Simulation summary

formula & space group & method & result \\
\hline
Ba3Se2S & C2/c & r²SCAN+rVV10 and r²SCAN & hole Fröhlich coupling constant 2.86; hole-polaron binding energy Eb 74 meV; hole effective mass including the polaron correction 1.4 m_e; effective LO phonon energy ħω_LO 25 meV \\
2H-barium nickelate & - & r²SCAN+U & hole Fröhlich coupling constant 7.00; effective LO phonon energy ħω_LO 26 meV \\
HfTiS4 & C2/m & r²SCAN+rVV10 and r²SCAN & hole Fröhlich coupling constant 1.82; hole-polaron binding energy Eb 60 meV; effective LO phonon energy ħω_LO 30 meV \\
lithium tungstate & R-3 & r2SCAN meta-GGA & hole Fröhlich coupling constant 7.54; effective LO phonon energy ħω_LO 77 meV \\